At the r²SCAN level, PaNi$_{2}$Ga [No. 225] shows a calculated density of 10.99 g cm⁻³, an energy above the convex hull of competing phases of 135 meV per atom, an atomization energy per atom of 4.96 eV/atom and an electronic density of states at the Fermi level N(E$_{F}$) of 1.05 per eV per atom. At the r2SCAN+rVV10 level, Ba$_{2}$(PO$_{4}$)I [No. 61] shows a heat of formation of -3.02 eV/atom. At the r2SCAN+rVV10 level, CuGaSiTe$_{4}$ [No. 82] shows a shear modulus G of 26 GPa and an elastic modulus (E) of 64 GPa. At the r²SCAN level, Al$_{2}$Cr$_{2}$WO$_{12}$ [No. 2] shows a heat of formation of -2.33 eV/atom. According to GW (G0W0 from r2SCAN), Sr$_{2}$NF [No. 166] (start: r²SCAN) has a calculated energy gap of 2.89 eV. According to HSE, CdZnGeSiN$_{4}$ [No. 82] has a calculated energy gap of 3.18 eV. According to r²SCAN, SrBeSi [No. 194] has a calculated density of 3.19 g cm⁻³, an atomization energy per atom of 3.75 eV/atom and an electronic density of states at the Fermi level N(E$_{F}$) of 0.22 per eV per atom. At the r2SCAN+U+rVV10 level, Cu4O3(O2) [C2] shows a heat of formation of -0.65 eV/atom.